DFT results

With HSE, we obtain for tungsten replacing tin (W(Sn)) in rutile stannic oxide a zero-phonon energy for hole capture at a centre of charge +1 of 1.96 eV, a dFC (hole capture, initial charge state +1) of 0.89 eV, an average phonon energy ⟨ħω⟩ for hole trapping at a defect of charge +1 of 79 meV, a lower bound on the HR factor for hole capture at charge +1 of 11.1, a classical barrier for nonradiative hole capture in charge state +1 of 0.33 eV and a PL peak position for radiative hole capture by the +1 charge state of 1.07 eV.